{"compound": "orthorhombic ordered In₀.₈₇₅Al₀.₁₂₅Sb", "space_group": "Amm2", "method": "r2SCAN0", "calculated VBM–CBM gap [eV]": 1.51}
{"compound": "Ta6MoW4Ru", "space_group": "Imm2", "method": "HISS", "calculated VBM–CBM gap [eV]": 0.00}